Simulation summary

| compound | space group | functional | result |
|---|---|---|---|
| Ni2RhGa3 | P4/mmm | r²SCAN | 4p orbital population per Ga atom (occupied states) 2.3; normalized first moment of the occupied Ga 4p projected density of states about E_F -4.81 eV |
| ordered Hf0.5Ti0.5Nb2 | P-1, triclinic | r²SCAN | Fermi-level DOS including spin-orbit effects 1.33 per eV per atom; atomisation energy per atom including spin-orbit effects 5.96 eV/atom |